Simulation summary

## monoclinic TlHg2AgSe2S2 (space group Cm, #8)
r²SCAN results
heat of formation: -0.2 eV/atom

## tetragonal Pt4Sb (space group I4/m, #87)
TM results
heat of formation: -0.2 eV/atom